First-principles data

Q: What does DFT (PBEsol) give for a neutral Ca-site vacancy in GaCa$_{4}$Sb [No. 123] (24-atom cell, from the pure elements)?
A: The defect formation enthalpy ΔH$_{f}$ is 1.73 eV.

Task: estimate the r²SCAN+rVV10 result for a neutral Ir-on-Mn antisite defect in MnIrO$_{4}$ [No. 109] (24-atom cell, from the pure elements).
Answer: defect formation enthalpy ΔH$_{f}$ 3.59 eV